We ran GAM on In4GaP4Sb (space group Imm2) and found that its Debye temperature from elastic constants is 285.8 K.
We ran GGA-PBEsol on CrLi3O3H3 (space group R3, no. 146) and found that its Debye temperature from elastic constants is 532.1 K.
When lanthanum hafnate (La2Hf2O7) (space group C2/m, no. 12) is calculated with GGA-PBEsol, the Debye temperature from elastic constants is 254.6 K.
When TiAlCu3 (space group R-3m) (R-3m order with 57% unlike pairs) is calculated with SevenNet-0 (machine-learned potential), the Debye temperature from elastic constants is 248.4 K.
When LiKCsSb (space group P21/m, no. 11) (lattice parameters set to CsRbLiSb values) is calculated with GGA-PBEsol, the Debye temperature from elastic constants is 135.2 K.
We ran r2SCAN meta-GGA on Al4Ir2Fe (space group I4/mmm, no. 139) (lattice parameters set to FeCo2Al4 values) and found that its Debye temperature from elastic constants is 542.5 K.
We ran GGA-PBEsol on Be8Ta3Ti (space group Fmmm) and found that its Debye temperature from elastic constants is 612.8 K.
When Pt5IrWTa (space group Amm2, no. 38) is calculated with r2SCAN meta-GGA, the Debye temperature from elastic constants is 310.0 K.
We ran GGA-PBEsol on ZrHfB2 (space group P4/mmm, no. 123) and found that its Debye temperature from elastic constants is 437.5 K.
When CuCrTa2 (space group P4/mmm, no. 123) is calculated with r2SCAN meta-GGA, the Debye temperature from elastic constants is 267.7 K.
We ran PET-OMat-S (machine-learned potential) on Ga4InSb2As3 (space group Imm2, no. 44) and found that its Debye temperature from elastic constants is 258.7 K.
When Al3In2As4Sb (space group Imm2, no. 44) is calculated with PET-OMat-S (machine-learned potential), the Debye temperature from elastic constants is 283.2 K.
When Ca2CN2H2 (space group P-3m1, no. 164) (lattice parameters set to Sr2CN2H2 values) is calculated with AM05, the Debye temperature from elastic constants is 427.7 K.
When WMnZn2O6 (space group P21/c, no. 14) is calculated with PET-OMat-S (machine-learned potential), the Debye temperature from elastic constants is 458.0 K.
We ran r2SCAN meta-GGA on In3Zr2Hf3 (space group Immm, no. 71) and found that its Debye temperature from elastic constants is 260.3 K.
We ran vdW-DF-cx on SnCaS2 (space group P4/nmm, no. 129) (Pmn2₁ symmetry before optimization) and found that its Debye temperature from elastic constants is 334.7 K.
We ran r2SCAN meta-GGA on ZnLu2Si2 (space group Immm, no. 71) and found that its Debye temperature from elastic constants is 346.4 K.
We ran DFT-LDA on Zn2SeO (space group P-4m2, no. 115) and found that its Debye temperature from elastic constants is 289.5 K.
When Cu3Ir2Ni (space group Pmmm, no. 47) is calculated with GGA-PBEsol, the Debye temperature from elastic constants is 351.2 K.
We ran PET-OMat-S (machine-learned potential) on Ga4In3Sb6As (space group Cm, no. 8) and found that its Debye temperature from elastic constants is 219.1 K.
We ran r2SCAN meta-GGA on LaKTe4 (space group P4/nbm, no. 125) and found that its Debye temperature from elastic constants is 172.9 K.
We ran r2SCAN meta-GGA on RhNaS2 (space group R3m, no. 160) and found that its Debye temperature from elastic constants is 341.1 K.
We ran r2SCAN meta-GGA on Sn2Ti (space group Fddd, no. 70) and found that its Debye temperature from elastic constants is 270.3 K.
When Ba4AsBr5 (space group Immm, no. 71) is calculated with r2SCAN meta-GGA, the Debye temperature from elastic constants is 160.6 K.
We ran GGA-PBEsol on Bi4CaSrBa2Ag4 (space group C2/m, no. 12) and found that its Debye temperature from elastic constants is 190.0 K.
When PbCsSb (space group P63mc, no. 186) is calculated with r2SCAN meta-GGA, the Debye temperature from elastic constants is 127.0 K.
When AuPd2Ta (space group R-3m, no. 166) is calculated with r2SCAN meta-GGA, the Debye temperature from elastic constants is 237.5 K.
When Pd5VTe (space group P4/mmm, no. 123) is calculated with MACE-MPA-0 (machine-learned potential), the Debye temperature from elastic constants is 270.2 K.
We ran AM05 on TlBiF6 (space group R-3, no. 148) and found that its Debye temperature from elastic constants is 170.2 K.
When In2ZnTi (space group P4/mmm, no. 123) is calculated with GGA-PBEsol, the Debye temperature from elastic constants is 335.9 K.
When Pd2GaPb3 (space group Fmm2) is calculated with r2SCAN meta-GGA, the Debye temperature from elastic constants is 158.4 K.
We ran r2SCAN meta-GGA on Zr2ScAs (space group Cmcm, no. 63) and found that its Debye temperature from elastic constants is 359.4 K.